First-principles data

When the (110) surface of rock-salt TiC (space group Fm-3m) (9.1 Å film) is calculated with WC, the density of states N(E) averaged over approximately E<sub>F</sub> ± 0.2 eV is 0.390 states/eV per atom.
When PtTe (space group R-3m) is calculated with PBE, the density of states N(E) averaged over approximately E<sub>F</sub> ± 0.2 eV is 0.467 states/eV per atom and the ⟨v<sub>F</sub>⟩ is 8.049 10⁵ m/s.
When Cl1 Ge1 P1 Sn1 (space group R3m, #160) is calculated with PBE, the density of states N(E) averaged over approximately E<sub>F</sub> ± 0.2 eV is 0.085 states/eV per atom.
When the (11-20) surface of TiTaNbC3 (space group P3m1) (9.3 Å film) is calculated with PBE, the density of states N(E) averaged over approximately E<sub>F</sub> ± 0.2 eV is 0.364 states/eV per atom.
We ran PBE on a (100) slab of Co2 Ni1 Si2 V1 (space group Pmn2<sub>1</sub>, #31) (7.3 Å thick layer) and found that its density of states N(E) averaged over approximately E<sub>F</sub> ± 0.2 eV is 0.723 states/eV per atom.
We ran PBEsol on a film, in (110) orientation, of W (tungsten) (thickness ~13 Å, Co replacing the outermost W atoms) and found that its density of states N(E) averaged over approximately E<sub>F</sub> ± 0.2 eV is 1.191 states/eV per atom, its DOS spin polarization near E<sub>F</sub> is -38.18 % and its largest on-site spin moment is 1.006 μ_B.
When a free-standing 2D crystal of Mn1 Se3 Ti1 (space group R3m, #160) (3L) is calculated with rev-vdW-DF2 (remark: not the ground state), the density of states N(E) averaged over approximately E<sub>F</sub> ± 0.2 eV is 0.652 states/eV per atom, the DOS spin polarization near E<sub>F</sub> is 48.68 % and the largest on-site spin moment is 3.890 μ_B.
When Bi1 Tl1 (space group F-43m, #216) is calculated with PBEsol+D3, the density of states N(E) averaged over approximately E<sub>F</sub> ± 0.2 eV is 0.245 states/eV per atom and the ⟨v<sub>F</sub>⟩ is 7.009 10⁵ m/s.
We ran rev-vdW-DF2 on a sheet of HfNbS4 (space group P2/m) (2 layers) (remark: doubtful) and found that its density of states N(E) averaged over approximately E<sub>F</sub> ± 0.2 eV is 0.425 states/eV per atom.
When Fe4 Mn3 (space group R-3m, #166) is calculated with r2SCAN, the density of states N(E) averaged over approximately E<sub>F</sub> ± 0.2 eV is 0.879 states/eV per atom, the DOS spin polarization near E<sub>F</sub> is 53.47 % and the largest on-site spin moment is 2.281 μ_B.
When a sheet of YMoSe3 (space group P3m1) (2 layers) is calculated with LDA, the density of states N(E) averaged over approximately E<sub>F</sub> ± 0.2 eV is 0.863 states/eV per atom, the DOS spin polarization near E<sub>F</sub> is 0.06 % and the largest on-site spin moment is 0.252 μ_B.
When a free-standing 2D crystal of Hf1 Se1 Te1 (space group P3m1, #156) (thickness 1 layer) is calculated with LDA, the density of states N(E) averaged over approximately E<sub>F</sub> ± 0.2 eV is 0.240 states/eV per atom.